Formula & Case & Functional & Remark & Result & experiment \\
\hline
gallium arsenide–In$_{0.4375}$Al$_{0.125}$Ga$_{0.4375}$P heterointerface, strained to GaAs (001) & - & HSE06 + SOC & - & conduction band offset ΔE$_c$ (positive if lower in GaAs) 0.302 eV; valence band offset ΔE$_v$ (positive if lower in In$_{0.4375}$Al$_{0.125}$Ga$_{0.4375}$P) 0.523 eV; computed E$_g$(GaAs) 1.304 eV; computed E$_g$(In$_{0.4375}$Al$_{0.125}$Ga$_{0.4375}$P) 2.129 eV & - \\
WNi$_4$ contact to InGaP$_2$(001) & - & DFT-r2SCAN & - & interface energy -0.07 J/m^2 & - \\
C49-TiSi$_2$(010)/Si(001) interface with Sb substituted for Si & 1.69 x 10^14 cm^-2 & DFT-HSE06 & the contact is strongly strained; the reference site may not be converged; a lone dopant may differ; an idealized interface; the same calculation in r2SCAN failed its lab check & energy change on moving the impurity from bulk silicon to the interface -1.15 eV; interface segregation energy relative to bulk C49-TiSi$_2$ -1.99 eV; dopant partition energy in C49-TiSi$_2$ relative to the interior of silicon 0.84 eV & - \\
Os(0001) on Ta3N5(110) (pseudobrookite structure) & - & r2SCAN+rVV10 with HSE06 band edges & - & n-SBH 0.60 eV & - \\
cubic sodium chloride (110) grown on rhombohedral barium hexafluorogermanate (11$\bar{2}$0) & - & r2SCAN+rVV10 with HSE06 band edges & - & valence band offset ΔE$_v$ (positive if lower in BaGeF$_6$) 2.90 eV; conduction band offset ΔE$_c$ (positive if lower in BaGeF$_6$) 1.03 eV & - \\
LaGa$_x$Sc$_{1-x}$O$_3$ (x = 0.75)–lanthanum scandate heterointerface, strained to SrSnO$_3$ (001) & - & a dielectric-dependent hybrid + SOC & this method failed a lab check: barrier for electrons & conduction band offset ΔE$_c$ (positive if lower in LaGa$_{0.75}$Sc$_{0.25}$O$_3$) -0.016 eV & - \\
1L tin disulfide contacted by tantalum(100) & - & r2SCAN+rVV10 with HSE06 band edges & the sheet didn't stay whole; this method failed a lab check: a barrier's change between two contacts, against spectra & n-SBH 0.686 eV; p-SBH 1.778 eV & - \\
PtAl2 on AlN(000-1) & - & DFT-r2SCAN & - & interface energy 2.02 J/m^2 & - \\
orthorhombic copper cadmium germanium sulfide (010)/β-NaN$_3$(11$\bar{2}$0) interface & - & r2SCAN+rVV10 & - & work of separation 0.30 J/m^2; minimum interfacial distance 2.07 angstrom; interface dipole potential step ΔV 1.11 eV & - \\
Gd$_5$Si$_3$ contact to 3C-SiC(110) & - & r2SCAN with HSE06 band edges & this method failed its lab check; 4f levels left out & n-SBH 0.47 eV; p-SBH 1.75 eV & - \\
Ag(001) on LaAlO3(10−10) (rhombohedral perovskite structure) & - & r2SCAN+rVV10 & this method failed a lab check: a work of adhesion's change between two substrates & work of separation 0.77 J/m^2; work of adhesion W$_{ad}$ (at most 2γ_metal) 0.77 J/m^2; Young's contact angle 114 ° & - \\
cubic cadmium selenide (100) grown on cubic silicon(100) & - & r2SCAN+rVV10 with HSE06 band edges & - & valence band offset ΔE$_v$ (positive if lower in Si) -0.71 eV; conduction band offset ΔE$_c$ (positive if lower in Si) -0.44 eV & the interface of Si with CdSe: valence band offset 1.2 eV (Si's edge is the higher, amorphous Si on cleaved CdSe, staggered gaps, photoemission), conduction band offset 0.57 eV (in size, amorphous Si on cleaved CdSe, staggered gaps, photoemission) \\